## C7H6ClNO2 (P-1)
r2SCAN+rVV10 results
electrons per atom (filled shells, C 2p): 2.6
band centre from the valence band top (filled shells, C 2p): -4.63 eV
electrons per atom (filled shells, H 1s): 0.7
band centre from the valence band top (filled shells, H 1s): -4.95 eV
electrons per atom (filled shells, O 2p): 4.4
band centre from the valence band top (filled shells, O 2p): -3.20 eV

## europium copper scandium telluride EuCuScTe3 (Cmcm, No. 63)
r2SCAN+rVV10 results
electrons per atom (filled shells, Eu 5d): 1.5
electrons per atom (filled shells, Eu 4f): 6.9
band centre from the valence band top (filled shells, Eu 4f): -0.20 eV
electrons per atom (filled shells, Cu 3d): 9.8
band centre from the valence band top (filled shells, Cu 3d): -3.05 eV
electrons per atom (filled shells, Sc 3d): 1.7

## scandium iridium silicide Sc2IrSi2 (C2/m, No. 12)
r2SCAN results
electrons per atom (filled shells, Sc 3d): 1.9
band centre from the Fermi level (filled shells, Sc 3d): -2.17 eV
electrons per atom (filled shells, Ir 5d): 8.1
band centre from the Fermi level (filled shells, Ir 5d): -3.65 eV
electrons per atom (filled shells, Si 3p): 3.1
band centre from the Fermi level (filled shells, Si 3p): -3.66 eV

## La6Ag2O (P21/c)
r2SCAN results
electrons per atom (filled shells, O 2p): 4.7
band centre from the Fermi level (filled shells, O 2p): -5.12 eV

## Pd8SnSi2 (C2/m)
r2SCAN results
electrons per atom (filled shells, Si 3p): 2.6
band centre from the Fermi level (filled shells, Si 3p): -4.69 eV

## copper cadmium bromide Cu2Cd3Br8 (C2/m, No. 12)
r2SCAN+rVV10 results
electrons per atom (filled shells, Cu 3d): 9.8
band centre from the valence band top (filled shells, Cu 3d): -0.80 eV
electrons per atom (filled shells, Cd 4d): 10
band centre from the valence band top (filled shells, Cd 4d): -8.51 eV
electrons per atom (filled shells, Br 4p): 5.6
band centre from the valence band top (filled shells, Br 4p): -3.18 eV

## Li2Ni3TeO8 (C2/m)
r2SCAN+U results
electrons per atom (filled shells, Ni 3d): 8.1
band centre from the valence band top (filled shells, Ni 3d): -3.46 eV
electrons per atom (filled shells, Te 5s): 0.7
band centre from the valence band top (filled shells, Te 5s): -10.31 eV
electrons per atom (filled shells, Te 5p): 1.2
band centre from the valence band top (filled shells, Te 5p): -6.48 eV

## titanium rhodium germanide Ti4Rh7Ge6 (Im-3m, No. 229)
r2SCAN results
electrons per atom (filled shells, Ti 3d): 2.8
band centre from the Fermi level (filled shells, Ti 3d): -2.43 eV
electrons per atom (filled shells, Rh 4d): 8.3
band centre from the Fermi level (filled shells, Rh 4d): -3.40 eV
electrons per atom (filled shells, Ge 4s): 1.4
band centre from the Fermi level (filled shells, Ge 4s): -9.80 eV

## C7H12O6 (P21, No. 4)
r2SCAN+rVV10 results
electrons per atom (filled shells, C 2p): 2.5
band centre from the valence band top (filled shells, C 2p): -5.16 eV
electrons per atom (filled shells, H 1s): 0.6
band centre from the valence band top (filled shells, H 1s): -5.28 eV
electrons per atom (filled shells, O 2p): 4.7
band centre from the valence band top (filled shells, O 2p): -3.79 eV

## MgFe4(PO4)4 (P1, No. 1)
r2SCAN+U results
electrons per atom (filled shells, Fe 3d): 5.9
band centre from the valence band top (filled shells, Fe 3d): -4.98 eV
electrons per atom (filled shells, P 3p): 1.0
band centre from the valence band top (filled shells, P 3p): -6.59 eV
electrons per atom (filled shells, O 2p): 5.1
band centre from the valence band top (filled shells, O 2p): -4.41 eV

## cesium potassium cobalt chloride CsKCoCl4 (P21/m, No. 11)
r2SCAN+U+rVV10 results
electrons per atom (filled shells, Cs 5p): 6.0
band centre from the valence band top (filled shells, Cs 5p): -6.41 eV
electrons per atom (filled shells, K 3p): 6.0
band centre from the valence band top (filled shells, K 3p): -11.82 eV
electrons per atom (filled shells, Co 3d): 7.2
band centre from the valence band top (filled shells, Co 3d): -2.69 eV

## cesium silver gallium chloride CsAgGa2Cl8 (P-3, No. 147)
r2SCAN+rVV10 results
electrons per atom (filled shells, Cs 5p): 6.0
band centre from the valence band top (filled shells, Cs 5p): -6.69 eV
electrons per atom (filled shells, Ag 4d): 9.9
band centre from the valence band top (filled shells, Ag 4d): -1.37 eV
electrons per atom (filled shells, Ga 4s): 0.9
band centre from the valence band top (filled shells, Ga 4s): -8.50 eV